According to r2SCAN+rVV10, monoclinic (P21/c) HfO2 with Tb on 18.8% of the cation sites and compensating vacancies on 4.69% of the O sites (stress-free, one quasi-random Hf26Tb6O61 cell) has an effective coordination number of terbium of 6.6, a mean interatomic distance from Tb to its bonded neighbors of 2.297 Å, an effective coordination number of hafnium of 6.4, a mean interatomic distance from Hf to its bonded neighbors of 2.117 Å, an effective coordination number of oxygen of 3.3 and a mean interatomic distance from O to its bonded neighbors of 2.139 Å.